r²SCAN run on Cd3S2Se (P3m1), -1% biaxial strain in the (0001) plane finished: computed band gap = 1.06 eV
LDA run on MoReS2Se2 (#187) finished: electronic DOS in a window of about ±0.2 eV centered on the Fermi energy = 0.463 states/eV per atom
PBE run on Sn2GeSiTe8 (#111) finished: computed band gap = 0.00 eV
PBE+D3(BJ) run on MoSSe (#187), +0.75% biaxial strain parallel to (0001) finished: computed minimum vertical band gap = 0.772 eV
PBE+D4 run on AuGaOTe (#160), external pressure of 2 GPa (remark: doubtful) finished: average electron speed at the Fermi level = 8.778 10⁵ m/s
PBEsol run on Zn2STe (#160), +0.8% biaxial strain parallel to (0001) finished: lowest zone-center optical phonon frequency (negative if imaginary) = 49.08 cm^-1
LDA run on Cd2Al2O5 (#164), external pressure of 4 GPa finished: computed band gap = 0.85 eV
PBEsol run on W3MoSe8 (P-6m2), -0.5% biaxial strain in the (0001) plane finished: computed band gap = 0.77 eV
RPBE run on V3O2F4 (#31) finished: maximum local spin moment = 2.241 Bohr magnetons
PBEsol run on L12 TaRh3 (#221) finished: electronic DOS in a window of about ±0.2 eV centered on the Fermi energy = 0.525 states/eV per atom, average electron speed at the Fermi level = 5.360 10⁵ m/s
PBE run on MnB2ZrO6 (#148), lattice parameters set to MgB2ZrO6 values finished: magnetic moment = 0.50 μ_B/atom
PBE+D3 run on Zn2Ge2AsP3 (#5), external pressure of 4.5 GPa finished: computed minimum vertical band gap = 1.217 eV